Calculated properties

When AsSe₂S₃F (P1) is calculated with evGW0@r²SCAN, the computed band gap is 2.06 eV.

We ran AM05 on Mg4ZnO5 (R-3m) (at 12 GPa) and found that its computed band gap is 3.85 eV.

We ran HSE06 hybrid DFT on Pd₂NiAl₃ (P4/mmm) and found that its computed band gap is 0.00 eV.

When Fe₅Ni (P4/mmm) (-3% [001] uniaxial strain) is calculated with SCAN+rVV10 (remark: not the ground state), the computed band gap is 0.00 eV.

We ran r2SCAN meta-GGA on B₂CSe (I4̄2d) (at the lattice parameters of B₂CS) and found that its computed band gap is 0.99 eV.

When YPt₂Cu (P4/mmm) is calculated with HSE06 hybrid DFT, the computed band gap is 0.00 eV.

When GaAlNP (R3m) (biaxially strained by +1% in the (0001) plane) is calculated with r2SCAN meta-GGA, the computed band gap is 0.00 eV.

When CaSr₃S₄ (P4/mmm) (biaxially strained by +3% in the (100) plane) is calculated with HSE06 hybrid DFT, the computed band gap is 3.40 eV.

When YScGa₂O₄Se₂ (I4mm) is calculated with HSE06 hybrid DFT, the computed band gap is 1.93 eV.

We ran WC+SOC on ScB₂ (P6/mmm) (at the lattice parameters of AlB₂) and found that its computed band gap is 0.00 eV. As measured, unstrained ScB2 (phase not stated) has a band gap of 0 eV (metallic, no gap).

When Al₄As₃Sb (Pmm2) is calculated with r2SCAN meta-GGA, the computed band gap is 1.15 eV.

We ran vdW-DF on GaAl3 (C2/m) and found that its computed band gap is 0.00 eV.

We ran r2SCAN meta-GGA on Ba2BiI (R-3m) and found that its computed band gap is 1.20 eV.

We ran r2SCAN meta-GGA on SrAl₂TiO₆ (R3̄) and found that its computed band gap is 3.79 eV.

We ran HISS on CaGeO3 perovskite (Pnma) (-0.5% uniaxial strain along [001]) and found that its computed band gap is 4.87 eV.

We ran mBEEF on HfTiRu₂ (Fm3̄m) and found that its computed band gap is 0.00 eV.

When Hf₃P₄ (R3̄m) is calculated with PBEsol+SOC, the computed band gap is 0.00 eV.

We ran HISS on Nb₄B₂SnAs (P6̄m2) and found that its computed band gap is 0.00 eV.

When Na₂YScSe₂S₂ (P2/m) is calculated with optPBE-vdW, the computed band gap is 1.70 eV.

When Ti4CuAg (Cmmm) is calculated with HISS+SOC, the computed band gap is 0.00 eV.

When Sr3Zn2O5 (Immm) is calculated with HISS, the computed band gap is 2.17 eV.

When BaTa₂F₆ (P3̄1m) is calculated with WC, the computed band gap is 0.48 eV.

We ran SCAN+rVV10 on LuScS₂BrCl (Pmm2) and found that its computed band gap is 2.46 eV.

When triclinic CaGe₂O₅ (biaxially strained by -1% in the (100) plane) is calculated with HISS, the computed band gap is 6.13 eV.